First-principles data

| compound | system | theory | remark | segregation energy from a substitutional site in bulk HfO2 (negative if bound) (most stable site) [eV] |
|---|---|---|---|---|
| Si substituting for Hf at the (101) twin boundary in monoclinic HfO2 | charge 0, one solute atom per 0.82 nm² | DFT-r2SCAN | not checked against measurements | -1.15 |